Calculated properties

a-La₀.₆₆Zr₀.₃₄O₁.₆₇; r2SCAN+rVV10 (remark: a learned potential made the glass); specific mass: 5.99 g/cc
a-Al–N–O (42.9 at.% Al, 14.3 at.% N and 42.9 at.% O), fluorine on the nitrogen site, mean over sites, Fermi level at the valence band's top, against F2 molecules and N2 molecules; HSE06 (remark: this method failed its lab check in oxides; a learned potential made the glass); formation energy of the +2 charge state: -6.77 eV; formation energy of the +1 charge state: -2.93 eV; formation energy of the 0 charge state: -0.07 eV
a-Ti₀.₆₁La₀.₃₉O₁.₈₀₅; r2SCAN+rVV10 (remark: a learned potential made the glass; this method failed its lab check; its conductivities tend to be low); κ at 300 K in the Allen-Feldman model: 0.861 W m⁻¹ K⁻¹; thermal diffusivity at 300 K: 0.357 mm²/s
a-Si₀.₅La₀.₄₁Mg₀.₀₉O₁.₇₀₅; r2SCAN (remark: a learned potential made the glass); calculated band gap including tail states: 4.582 eV